Simulation summary

| Crystal | Method | Result |
|---|---|---|
| crystal of SnSe grown at anion share 1 and a temperature of 400 °C, with sodium doping of 10^18.8 per cm³ | Our DFT code (r2SCAN) | common logarithm of the number of holes per cubic centimeter 19.75; acceptor level measured from the valence-band edge 0.00104 eV; base-10 logarithm of the compensating charge per cubic centimeter 12.39; chemical-potential supersaturation -0.279 eV |
| crystal of WS2 grown at anion share 0.78 and a temperature of 1100 °C, with niobium doping of 10^20.52 per cm³ | HSE06 defect energies with mass action | common logarithm of the number of holes per cubic centimeter 20.52; chemical-potential supersaturation -0.0884 eV |
| GaAs, doped with 10^18.85 cm⁻³ Be, grown at 900 °C with anion share 0.6 | VASP (PBEsol with hybrid band edges) | common logarithm of the number of holes per cubic centimeter 18.85; base-10 logarithm of the compensating charge per cubic centimeter 16.01; common logarithm of the solubility per cubic centimeter 20.38; chemical-potential supersaturation -0.685 eV |
| 4H-SiC, doped with 10^19.5 cm⁻³ Al, grown at 1600 °C with anion share 0.7 | VASP (PBEsol) | common logarithm of the number of holes per cubic centimeter 18.75; acceptor level measured from the valence-band edge 0.160 eV; base-10 logarithm of the compensating charge per cubic centimeter 14.44; common logarithm of the solubility per cubic centimeter 20.09; chemical-potential supersaturation -0.421 eV |